First-principles data

* LuFeZn4 [F-43m]: PET-OMat-S (machine-learned potential) bulk modulus 90 GPa
* Ta8Ru3Zn [P4/mmm]: HSE06 bulk modulus 236 GPa